Simulation summary

Cr (Im-3m), dilute Ca solute | r2SCAN (remark: it replaces Cr) | solution energy referenced to the solute's elemental chemical potential 3.43 eV | ΔH$_{soln}$ (at solute saturation) 3.43 eV | volume change 22.6 Å³ per solute atom
wurtzite beryllia, S$_\text{O}$, in the growth that favours it most | r2SCAN with HSE06 band edges (remark: further charges may be stable) | defect formation energy at the valence band maximum (q = +3) -0.58 eV | defect formation energy at the valence band maximum (q = +2) 0.04 eV | defect formation energy at the valence band maximum (q = +1) 1.43 eV | defect formation energy at the valence band maximum (q = 0) 3.21 eV | defect formation energy at the valence band maximum (q = -1) 12.47 eV | defect formation energy at the valence band maximum (q = -2) 21.41 eV
cubic Y$_3$Al$_5$O$_{12}$ (yttrium aluminum garnet) (Ia$\bar{3}$d), vacancy-assisted diffusion of substitutional Cl on O sites, garnet, +3 charge state | HSE06 | migration barrier for 3D percolation 2.38 eV | highest transition state energy for dopant hopping 1.86 eV
orthorhombic AsMg$_2$N$_3$ (Cmc2$_1$), V$_\text{Mg}$ | r2SCAN with HSE06 band edges (remark: further charges may be stable) | number of unpaired electrons (q = 0) 0.00 | number of unpaired electrons (q = -1) 1 | number of unpaired electrons (q = -2) 0.00
rock-salt TiN (Fm-3m), (111) surface, ending in half a plane of Ti over N | r2SCAN | Δz of surface Ti (positive away from the slab center) -0.28 Å
Cu$_2$ZnSi$_{0.125}$Ge$_{0.875}$S$_4$ (Pmn2$_1$), random substitutional alloy | HSE06 | energy gap E$_g$ from the VBM to the CB valley at k ≈ (0, 0, 0.4) 2.13 eV | energy gap E$_g$ from the VBM to the CB valley at k ≈ (0, 0.5, 0.34) 2.29 eV
(010) triclinic CN$_2$O$_4$Pr$_2$Si surface (P$\bar{1}$), terminated by N over O | r2SCAN (remark: 4f levels left out) | energy of filled surface states above the top of the valence band 0.16 eV | mean in-plane tensile surface stress 2.0 N/m
orthorhombic AgVO$_3$·H$_2$O (Pnma), N$_\text{O}$, site 4c at 0.12 0.25 0.95, in the growth that favours it most | r2SCAN+rVV10 with HSE06 band edges | defect formation energy at the valence band maximum (q = 0) 3.63 eV | defect formation energy at the valence band maximum (q = -1) 5.10 eV